Computed values

PBEsol predicts that Rh₄CoPtAl₆ [P4/mmm] has a unit-cell parameter a of 2.923 Å, a length of lattice vector c of 18.33 Å, a D_calc of 8.778 g/cc and an average distance from each atom to its closest neighbor of 2.555 Å.

SevenNet-l3i5 (machine-learned potential) gives CO2 [Fm-3m] (remark: doubtful: it includes the strain energy of another functional's geometry) an enthalpy of formation of 2.07 eV/atom.

HSE06 gives Ag₂ZnSiSTe₃ [Cm] a theoretical minimum direct energy gap of 1.089 eV.

WC gives HfFePtSi₂ [I-4m2] an average DOS within approximately ±0.2 eV of the Fermi level of 0.451 states/eV per atom.

HSE06+BSE predicts that CaSiF6 [R-3] (+2% uniaxial strain along [0001]) has a median optical transition energy of 13.41 eV.

PBEsol gives RuIn3 [P42/mnm] (+1.5% biaxial strain in the (110) plane) a volume per atom of 22.4 Å³/atom.

Experiment gives CrSi2 (P6222) a Poisson's ratio of 0.18. PBEsol gives chromium disilicide [P4/mmm] (remark: not the ground state) an elastic stiffness constant C13 of 125.0 GPa, an elastic stiffness constant C33 of 273.2 GPa, an elastic stiffness constant C44 of 117.7 GPa, a Poisson's ratio (Voigt–Reuss–Hill average) of 0.275, an aggregate compressional wave velocity V_P of 7.776 km/s and a polycrystalline shear wave velocity of 4.332 km/s.

rSCAN predicts that post-aragonite calcium carbonate (at 2 GPa) (remark: doubtful) has a CBM effective mass of 1.78 mₑ.

PBEsol gives K₆Na₆BiP₃ [Cm] a volume per atom of 30.2 Å³/atom.

r²SCAN+SOC gives SnHg₃S₄ [P-43m] (-1% (001) biaxial strain) a CBM effective mass of 0.30 mₑ.

HSE06 predicts that Sc2Ru4GaTl [P4/mmm] has a theoretical VBM–CBM gap of 0.00 eV.

LDA predicts that CaNiO₂ [P4/mmm] has an enthalpy of formation of -2.32 eV/atom.

MACE-MPA-0 (machine-learned potential) predicts that In₃Te₂S₂ [C2/m] has an isotropic shear modulus μ (Hill approximation) of 17.94 GPa, a VRH Young's modulus of 46.73 GPa, a Poisson's ratio (Voigt–Reuss–Hill average) of 0.302, an aggregate compressional wave velocity V_P of 3.334 km/s, a polycrystalline shear wave velocity of 1.775 km/s and a Debye temperature Θ_D from the average sound velocity of 195.3 K.

In the lab, AlAs (F-43m) shows a band gap of 2.2 eV (0 K). mBEEF predicts that NiAs-type AlAs [P63/mmc] has a theoretical VBM–CBM gap of 0.00 eV.

WC gives CsScS2 [P63/mmc] a theoretical VBM–CBM gap of 1.59 eV.

HSE06 predicts that Ba2Pb4TiO8 [I4/mmm] has a theoretical VBM–CBM gap of 1.33 eV.